unsupported ultrathin film of rutile-phase GeO2 (P42/mnm) consisting of 5 cation planes parallel to (100), clean surface by r²SCAN+rVV10 (remark: the same calculation in HSE06 missed its lab check; the k-mesh can miss a band edge) → ionisation energy (from the bulk band edge, mean of both faces) 8.65 eV
pair of neutral Ca and I atoms in vacuum, screened-to-unscreened ratio of the internuclear potential, for the lowest state found by scalar-relativistic r²SCAN (remark: not checked against measurements) → screening function (2 Å apart) 0.000334, screening function (2.2 Å apart) -0.000133, screening function (2.4 Å apart) -0.000415
gas-phase reaction Sn(hfac)2 + H2O → Sn(OH)(hfac) + Hhfac, hfac: hexafluoroacetylacetonato by ωB97M(2)//PBE0-D3(BJ) (remark: not checked against measurements; the saddle lies below the separated products; the barrier from the reactants' complex may be much higher) → activation enthalpy at 298 K (one step, from separated reactants) 43.2 kJ/mol
InSb (F-43m, cubic), magnesium replacing indium at the intrinsic stacking fault on the (111) plane, in the q = -1 charge state by r²SCAN (VASP) (remark: not checked against measurements; uncertain by about 0.005 eV from the potential step across the fault) → segregation energy (on the site nearest the fault plane, negative if bound, from the side of the polar fault on which the guest's energy is lower) 0.000 eV, segregation energy (on the lowest site near the fault, negative if bound, from the side of the polar fault on which the guest's energy is lower) -0.009 eV
pristine (001) facet of C54-type TiSi2, surface Ti atom (bonded to 8 Si, and to Cl of the adsorbate; level with the adsorbate-free surface's top heavy atom; one of 2 alike) beside intact adsorbed SiHCl3, adsorbed at a surface density of 0.64 × 10¹⁴ per cm² by PBEsol ΔSCF on r²SCAN+rVV10 geometries (remark: its lab check passed, but had no case like this; the thin slab distorts; the surface is metastable, as it has a lower form; at best metastable, as a reacted form is lower) → core-level Ti 2p3/2 binding-energy shift (relative to the substrate's own line) 0.47 eV
SiH3CH3 on (010)-oriented ScSi with a mixed Sc/Si terminating layer (crystal axes chosen so that c < a < b) by rev-vdW-DF2 → shortest bond from adsorbate Si to surface Sc 2.86 Å, shortest bond from adsorbate H to surface Sc 1.95 Å, C-H bond length within the adsorbate 1.10 Å, C-Si bond length within the adsorbate 1.90 Å, longest Si-H bond length within the adsorbate 1.66 Å
XeF2/Si(100)-(2×1)-H (one H bonded to each dimer atom), coverage 0.85 per nm², reacted: split into Xe (unbound) and 2 × F (on Si), 2 Xe-F bonds opened by ωB97M-V//r²SCAN+rVV10 (remark: not checked against measurements; other products may be lower) → reactive adsorption energy from the gas (negative if exothermic) -7.07 eV
rutile TiO2–ZrO2 with (110) superlattice ordering, 2 + 1 cation planes per period, relaxed to zero stress, P-1, axes of the ideal rutile cell chosen so that a ≤ b by PBEsol on r²SCAN+rVV10 geometries (remark: this method missed its lab check; the rutile cell can't hold a distortion that may lower it) → optical permittivity along a 5.92, optical permittivity along b 5.87, optical permittivity along c 7.01
aqueous cleavage of the Hf-O bond of Hf(OH)3-OAl(OH)2(H2O) (a cluster model of doped or mixed HfO2) by water, hydrolytic cleavage in neat water with 3 additional explicit waters by ωB97M-V/C-PCM//B3LYP-D4 (remark: this method missed its lab check; the metal has fewer neighbors than in many solids, so may react far more easily than its film; the metal may hold too few waters; ωB97M-V's barriers on metals are below measured ones; forms with a further bridge, which can be much lower, were left out) → Gibbs energy barrier at 25 °C (largest rise from the reactants or any minimum reached first) 84.2 kJ/mol, log10 of the Eyring rate per bond in s⁻¹ (25 °C, in pure water) -2.0
amorphous SiO2 with 4.1 OH per nm², reaction O-SiHMe2* + H2O → O-SiMe2(OH)* + H2 (co-reactant's ligand exchange; following O-H* + SiH2Me2 → O-SiHMe2* + H2; the grafted Si is bonded to one O of the surface), 1.45 nm² cell by r²SCAN+rVV10 (remark: this method missed its lab check on barriers; one patch of a glass that a learned potential made) → activation barrier (from the adsorbed state) 1.21 eV, transition-state energy (relative to the separated reactants) 0.69 eV, reverse barrier (from the adsorbed products) 2.07 eV
gas-phase electron-impact dissociative ionization e + Zr(SiH3)Cl3 → ZrCl3⁺ + SiH3 + 2e by ωB97M-V//ωB97X-D3(BJ) (remark: not checked against measurements) → thermochemical threshold energy at 0 K 10.22 eV
non-crystalline In–Ga–Zn oxide with [In]:[Ga]:[Zn] = 5:1:6, Zn atom (bonded to 3 O; 2.61 Å from the defect) at interstitial H (charge -1; as a hydroxyl; nearest metals In at 2.6 Å, Zn at 2.6 Å, In at 2.7 Å, Zn at 2.7 Å and In at 2.8 Å) by HSE06 on r²SCAN geometries (remark: such values missed their lab check; a learned potential made the glass; the structure isn't a minimum in HSE06; it may ionize in a larger cell; metals trap two of the electrons, and in HSE06 such forms are almost never as stable as charge +1) → quadrupole coupling C_Q of ⁶⁷Zn 53.3 MHz